Simulation summary

[DFT-PBE] Pb2HfZrO6 [P4/mmm]: E_f = -2.51 eV per atom